First-principles data

compound & space group & case & method & remark & lattice contribution to the thermal conductivity at 200 K [W/(m·K)] & lattice contribution to the thermal conductivity at 400 K [W/(m·K)] & lattice contribution to the thermal conductivity at 600 K [W/(m·K)] \\
\hline
hexagonal indium mononitride & - & F substitutional on N (F$_{N}$), defect charge +2, conc. 1E20 cm-3, w/o free-carrier scattering, directional avg. & PBEsol (partly with r²SCAN force constants) + T-matrix and Boltzmann transport & the same calculation in r2SCAN missed its lab check on dopants that give free carriers; the defect's scattering is probably a little low; the host's gap nearly or wholly closes in this functional & 75.1 & 40.9 & 28.8 \\
zinc-blende aluminum monophosphide & F$\bar{4}$3m, No. 216 & Cu substitutional on Al (Cu$_{Al}$), -2 charge state, 1 × 10²⁰ defects per cm³, excluding phonon scattering by free carriers & PBEsol (partly with r²SCAN force constants) + T-matrix and Boltzmann transport & the same calculation in r2SCAN missed its lab check on dopants that give free carriers; the defect's scattering is probably a little low & 65.7 & 34.2 & 23.6 \\